* monoclinic hafnium oxide, pair made of a Hf vacancy defect and an interstitial H atom, charge -1, at a 3-fold site of O, C1 symmetry, local vibrational mode: the highest of 3, mainly a stretch of O-H: r2SCAN (remark: the structure may be metastable in r2SCAN; the structure changed as it relaxed) H→D isotope shift of the defect's harmonic vibrational frequency -985.7 1/cm, ν(H)/ν(D) (harmonic, H → D at the defect) 1.373, ¹⁶O → ¹⁸O isotope shift of the harmonic frequency for an O atom 0.97 Å from the defect H atom -11.9 1/cm